First-principles data

the MoO(CH3)Cl* fragmentation step giving MoOCl* + CH3* on an Mo(110) slab was studied in harmonic transition-state theory on RPBE//rev-vdW-DF2 (remark: an earlier saddle may be higher), where its lg(k_fwd/s⁻¹) at 200 °C equals 12.1, its lg(k_fwd/s⁻¹) at 300 °C equals 12.1, its lg(k_fwd/s⁻¹) at 400 °C equals 12.2 and its base-10 logarithm of the per-site reverse rate constant in s⁻¹ at 300 °C and unit coverages equals 6.6.

Within DFT (r2SCAN), O vacancy with added S near the amorphous HfO2/amorphous In3GaZn2O8 interface (d_int = 0.1 Å (in a-HfO2, from interface #1)) (remark: one site in one model; a lower structure may be missing; includes a wider rearrangement of the stack; not checked against measurements) is found to have an energy required to remove the S atom to a free neutral atom at fixed defect charge +2 of 1.45 eV, an energy required to remove the S atom to a free atom, with the Fermi level at the VBM of amorphous In3GaZn2O8 of 2.58 eV and a binding energy of S relative to a free S atom (positive if bound), Fermi level at midgap of amorphous In3GaZn2O8 of 1.45 eV.

Within PBE0-D3(BJ)//ωB97X-D3(BJ), the gas-phase dissociative ionization e⁻ + BBr3(OMe2) → BBr3⁺ + Me2O + 2 e⁻ (remark: not checked against measurements) is found to have a thermodynamic threshold (T = 0 K) of 10.73 eV.

Within r²SCAN on r²SCAN+rVV10 geometries, a surface Ru atom (bonded to 9 Ru, and to 2 C and Ru of the adsorbate; 0.2 Å above the adsorbate-free surface's top heavy atom) beside reacted (benzene)(1,3-cyclohexadiene)ruthenium (split into C12H13Ru (on Ru) and H (on Ru)) on clean Ru(0001) surface (surface coverage 0.99 nm⁻²) (remark: other products may be lower) is found to have a Bader effective charge of ruthenium in the ground state of 0.12 e and an atoms-in-molecules (AIM) charge on Ru with the core vacancy present and its charge counted of -0.17 e.

the gas-phase ion-pair formation e⁻ + c-C5HF7 → C5F7⁺ (SMILES FC1=[C]C(F)(F)C(F)(F)C1(F)F) (rearranged) + H⁻ + e⁻ (parent molecule: 1,3,3,4,4,5,5-heptafluorocyclopentene) was studied in ωB97M-V//ωB97X-D3(BJ) (remark: not checked against measurements), where its thermodynamic threshold (T = 0 K) equals 12.25 eV.

Within r²SCAN+rVV10, a 4-layer stack of BN in Ab Bc Cb Ac stacking (sites lettered from the bottom, anions in capitals) is found to have an a (fixed at the monolayer value) of 2.498 angstrom.

An In atom (bonded to 5 O at 2.09 to 2.22 Å) in amorphous 10:1:1 indium-gallium-zinc oxide (defect-free quenched configuration #1) was studied in r²SCAN with semicore states (remark: such values missed their lab check, which had only other elements; a learned potential made the glass; the sign means little, as η is near 1), where its QCC C_Q for In-115 equals 277 MHz.

Within r²SCAN+rVV10, the reaction Si-CH3 + HBr → Si-Br + CH4 of one molecule with one Si-CH3 bond in low-k organosilicate glass (SiCOH) with a 2:3 CH3:Si ratio (Si27C18O45H54 supercell) (site selected for a low-lying product state, Si–C distance 1.85 Å, first shell of 3 O and 1 C for the attacked Si, 3 H and 1 Si for the leaving C, Si–C–neighbor angles 111°, 111°, 111°) (remark: the glass is a bond-switching model) is found to have a ZPE(pre-reaction complex) − ZPE(free molecule) − ZPE(empty glass) of 0.06 eV, a ZPE correction to the TS energy (relative to the gas-phase molecule and the empty glass) of 0.09 eV and a zero-point energy correction to the energy of reaction (from the gas-phase molecule and the empty glass, with the by-product released as free gas) of 0.08 eV.

An O atom (bonded to 3 In and 1 Zn; 2.80 Å from the defect) at interstitial H (charge -1; as a hydroxyl; nearest metals In at 2.5 Å, In at 2.6 Å, In at 2.6 Å, In at 2.7 Å and Zn at 3.4 Å) in amorphous In-Ga-Zn oxide (In:Ga:Zn = 5:1:3) was studied in HSE06 on r²SCAN geometries (remark: such values missed their lab check; a learned potential made the glass; it may ionize in a larger cell; metals trap two of the electrons, and in HSE06 such forms are almost never as stable as charge +1; includes a lasting rearrangement of the glass), where its oxygen-17 quadrupolar coupling C_Q equals -2.54 MHz.

Within binary-encounter-Bethe (BEB) theory on Hartree-Fock orbitals with an ωB97M-V threshold, gaseous SnMe2Et (name: ethyldimethyltin) (remark: not checked against measurements) is found to have a 50 eV total electron ionisation (EI) cross-section of 15.5 Å², a 70 eV total electron ionisation (EI) cross-section of 16.0 Å², a 100 eV total electron ionisation (EI) cross-section of 15.2 Å², a 200 eV total electron ionisation (EI) cross-section of 11.6 Å², a 500 eV total electron ionisation (EI) cross-section of 6.62 Å² and a 1000 eV total electron ionisation (EI) cross-section of 3.97 Å².

La2Pd2In (space group No. 127) (geometry optimized at the r²SCAN level) was studied in r²SCAN + spin-orbit coupling + Boltzmann transport with a constant relaxation time (remark: the same calculation in r2SCAN missed its lab check on Hall coefficients for a constant mean free path; the mean Hall coefficient's sign depends on the scattering that is assumed), where its initial slope dρ_H/dB of the ordinary Hall resistivity for B ∥ a at 295 K (negative if electron-like) equals -1.48 ×10⁻¹⁰ m³/C, its ordinary weak-field Hall coefficient at 295 K with the field along the c axis (negative for electron-like carriers) equals -0.931 ×10⁻¹⁰ m³/C and its directionally averaged low-field Hall coefficient R0 at T = 295 K equals -1.29 ×10⁻¹⁰ m³/C.

Within DD-PBE0, O-vacancy defect in an a-In-Ga-O film composition of In:Ga = 3:1 (atomic) (180-atom supercell, sample 2, EF at the CBM, referenced to ½O2) (remark: a learned potential made the glass; not checked against measurements) is found to have a lowest defect formation energy over all sites, charge state +2 of 1.91 eV and a lowest defect formation energy over all sites, charge state 0 of 2.48 eV.

CH3CC adsorbed on the N-terminated (10-11) surface of ε-TaN was studied in rev-vdW-DF2 (remark: this method missed its lab check), where its formation energy w.r.t. CH4(g) + H2(g) equals 2.26 eV.

Within ωB97M-V//ωB97X-D3(BJ), the gas-phase dissociation GaS⁻ → Ga + S⁻ (remark: not checked against measurements) is found to have a reaction energy for dissociation at 0 K of 4.11 eV.

The band of the Si-H stretch of SiH bonded to Si (one mode per cell) at the reacting site after the step SiH2Cl* → SiH* + HCl(g) (at two bonded surface atoms (Si-SiH2Cl and Si-H)) on otherwise H-passivated (110) surface of Si (1.3 nm² per periodic cell) was studied in r²SCAN+rVV10 (remark: the product may have lower forms), where its mean bond length ⟨r⟩ of the stretching bonds equals 1.523 angstrom and its Cartesian interatomic force constant along the bond equals 14.2 eV/Å².

Within rev-vdW-DF2//r²SCAN+rVV10, the reaction N-H* + Hf(MeCp)2Me(OMe) → N-Hf(MeCp)2Me* + MeOH (Hf(MeCp)2Me(OMe) = methoxo(methyl)bis(methylcyclopentadienyl)hafnium) at a full inhibitor layer of butanal (bound by butanal → C4H8O*; 0.9 per nm²) on amorphous Si3N4, surface groups: 4.3 NH2/nm² + 4.3 NH/nm² (in-plane cell area 1.16 nm²) (remark: not checked against measurements; its edge-sharing tetrahedra may be unusually reactive; one patch of a glass that a learned potential made; the slab has a lower form) is found to have an apparent activation energy relative to the separated reactants of 0.29 eV, a transition-state energy relative to the adsorbed state of 1.27 eV, a transition-state energy difference between the inhibited and uninhibited surfaces (inhibited − uninhibited, each at its best site) of 0.21 eV, a ΔE_rxn (separated reactants → adsorbed products) of -0.27 eV and an overall reaction energy, separated reactants to separated products of 0.19 eV.

Within PBE0-D3(BJ)/SMD//B3LYP-D4, acid hydrolysis of the Si–O bond in the low-k organosilicate cluster model Si(OSiH3)(CH3)2-OSiH3 by aqueous H3O⁺ (3 additional explicit water molecules, 1 M etchant, associative mechanism) (remark: this method missed its lab check; probably too high, as the hydronium must stay beside the bond) is found to have an activation free energy at 25 °C (largest rise from the reactants or any earlier minimum) of 90.5 kJ/mol and a log10 of the reaction rate per bond in 1/s from the Eyring equation at 25 °C with 1 M etchant of -3.1.

Within r²SCAN + transition-state theory with r²SCAN vibrations, interstitial Si in Hf2Si (space group I4/mcm) (remark: this method missed its lab check on diffusion in compounds; a lower path may exist) is found to have a log₁₀(Dd / cm² s⁻¹) of the defect itself at 300 °C, perpendicular to the c axis of -16.3.

Within r²SCAN + T-matrix and Boltzmann transport, C on Ga's site in zinc-blende GaAs (space group F-43m) (charge +1, no free-carrier scattering, 1e20 defects/cm³) (remark: this method missed its lab check on dopants that give free carriers; the defect's scattering is probably a little low) is found to have a LTC at 300 K with a 20 nm boundary MFP of 5.65 W/m·K, a LTC at 300 K with a 100 nm boundary MFP of 11.4 W/m·K and a LTC at 300 K with a 1000 nm boundary MFP of 20.8 W/m·K.

loss of a neutral H atom from gaseous PtH⁻ to give Pt⁻ was studied in ωB97M-V//ωB97X-D3(BJ) (remark: not checked against measurements; unsure, as CCSD(T) disagrees; includes a large, rough spin-orbit shift), where its reaction energy for dissociation at 0 K equals 2.78 eV.

Within r²SCAN+rVV10, TiF4/H/Si0.5Ge0.5(100)-(2×1) with 1 ML H, i.e. one H per surface dimer atom (adsorbed without dissociation, 0.82/nm²) (remark: one random arrangement of the alloy) is found to have a shortest interfacial Ti-H bond, adsorbate Ti to substrate H of 2.56 angstrom and a largest change in Ti-F bond length on adsorption of 0.015 angstrom.

Within RPBE, an O vacancy near the interface of amorphous Al2O3 on amorphous InGaZn4O7 (0.2 Å into the amorphous InGaZn4O7 from interface 2, total charge 0, reaction: the O vacancy + H2 → 2 H on its cations) (remark: one path at one site in one model; not checked against measurements) is found to have a forward barrier height of 0.80 eV, an energy of the transition state relative to the final state of 0.93 eV and an energy of the final state relative to the initial state of -0.13 eV.

Within HSE06 on r²SCAN geometries, 4H-SiC:Sb (P63mc, [Sb] = 1.3×10²¹ cm⁻³, 2.78% of C sites) (periodic neutral impurity centers of 3m symmetry, hexagonal site with a first shell of 4 Si, pristine r2SCAN lattice vectors, non-SOC calculation) (remark: not checked against measurements; another form is close in energy, and other methods may prefer it) is found to have a Fermi level position above the conduction band edge of the undoped host in the rigid-band approximation (RBA) at the same electron count of 0.377 eV and a Fermi-level density of states N(EF) for the same number of electrons in rigid host bands of 7.6e+21 per eV per cm³.

Within r²SCAN+rVV10, wurtzite Zn0.67Mg0.33O with gallium substituted on 12.5% of cation sites and a compensating cation-vacancy concentration of 6.25% of cation sites (zero external stress, random alloy modelled by one Zn23Mg16Ga6O48 SQS, no domain walls) (remark: this method missed its lab check) is found to have a piezoelectric strain coefficient d33 of 30.8 pm/V, a piezoelectric strain coefficient d31 of -12.2 pm/V, a piezoelectric strain coefficient d15 of -10.0 pm/V and an effective thin-film piezoelectric constant d33,f, clamped in plane, along c of 13.45 pm/V.